Crystal  Space group  Functional  Remark  Mixing energy relative to Hf<sub>3</sub>Zr<sub>2</sub>N<sub>5</sub> and Nb<sub>3</sub>Zr<sub>2</sub>N<sub>5</sub> in the C2/m structure [meV atom⁻¹]
monoclinic HfNb<sub>2</sub>Zr<sub>2</sub>N<sub>5</sub>  Cm  SevenNet-0 (machine-learned potential)  doubtful: the cell and its end members may not have kept one structure  -28.85